Calculated properties

1. cubic Cu4ZnIn (space group No. 216): r2SCAN absorption of a small sphere in water (400 to 700 nm) 15 μm²/μm³, absorption of a small sphere in water (700 to 1350 nm) 4.0 μm²/μm³
2. rhombohedral Y8CAs3S3 (space group No. 166): r2SCAN absorption of a small sphere in water (400 to 700 nm) 12 μm²/μm³, absorption of a small sphere in water (700 to 1350 nm) 19 μm²/μm³
3. monoclinic Sr2Ni2Ge (space group No. 15): r2SCAN absorption of a small sphere in water (400 to 700 nm) 24 μm²/μm³, absorption of a small sphere in water (700 to 1350 nm) 5.0 μm²/μm³
4. tetragonal ZrTiPd (space group No. 107): r2SCAN absorption of a small sphere in water (400 to 700 nm) 14 μm²/μm³, absorption of a small sphere in water (700 to 1350 nm) 3.5 μm²/μm³
5. tetragonal La6AgSn (space group No. 139): r2SCAN absorption of a small sphere in water (400 to 700 nm) 18 μm²/μm³, absorption of a small sphere in water (700 to 1350 nm) 3.8 μm²/μm³
6. orthorhombic TaW3 (space group No. 65): r2SCAN absorption of a small sphere in water (400 to 700 nm) 12 μm²/μm³, absorption of a small sphere in water (700 to 1350 nm) 4.2 μm²/μm³
7. Ta3Ge2 (space group P4/mbm): r2SCAN absorption of a small sphere in water (400 to 700 nm) 15 μm²/μm³, absorption of a small sphere in water (700 to 1350 nm) 4.6 μm²/μm³
8. MgIr2Zn3 (space group Cmmm): r2SCAN absorption of a small sphere in water (400 to 700 nm) 19 μm²/μm³, absorption of a small sphere in water (700 to 1350 nm) 5.4 μm²/μm³
9. Y4GeS3 (space group R-3m): r2SCAN absorption of a small sphere in water (400 to 700 nm) 27 μm²/μm³, absorption of a small sphere in water (700 to 1350 nm) 13 μm²/μm³
10. tetragonal Hf2Ni3PdAl2 (space group No. 115): r2SCAN absorption of a small sphere in water (400 to 700 nm) 16 μm²/μm³, absorption of a small sphere in water (700 to 1350 nm) 8.9 μm²/μm³
11. hexagonal Cu5As (space group No. 189): r2SCAN absorption of a small sphere in water (400 to 700 nm) 16 μm²/μm³, absorption of a small sphere in water (700 to 1350 nm) 4.4 μm²/μm³
12. cubic Ti6In2H (space group No. 225): r2SCAN absorption of a small sphere in water (400 to 700 nm) 17 μm²/μm³, absorption of a small sphere in water (700 to 1350 nm) 5.1 μm²/μm³